| formula | case | theory | remark | non-dissociative adsorption energy (negative if bound) [eV] |
|---|---|---|---|---|
| clean a-Al2O3 surface | tricarbonyl(trimethylenemethane)ruthenium adsorbed on a full inhibitor layer of aniline (bound by aniline → C6H6N* + H*; 2.7 per nm²), less one molecule per cell,, surface cell area 1.11 nm² | r2SCAN+rVV10 | not checked against measurements; one patch of a glass that a learned potential made | -0.98 |
| bare W(110) | HfCl4 adsorbed on a full inhibitor layer of benzoic acid (bound by PhCOOH → C7H5O2* + ½ H2; 2.0 per nm²), less one molecule per cell,, 1.48 nm² cell | rev-vdW-DF2//r2SCAN+rVV10 | not checked against measurements | -3.14 |
| Si(110) surface with each topmost Si atom capped by one hydrogen atom | (cyclopentadienyl)tris(dimethylamido)hafnium adsorbed, surface cell area 1.25 nm² | optB88-vdW//r2SCAN+rVV10 | not checked against measurements | -0.83 |
| bare TiN(100) | (1,3-cyclohexadiene)(p-cymene)ruthenium adsorbed on a full inhibitor layer of acetic acid (bound by AcOH → C2H3O2* + ½ H2; 5.6 per nm²), 1.78 nm² cell | optB88-vdW//r2SCAN+rVV10 | not checked against measurements | -0.83 |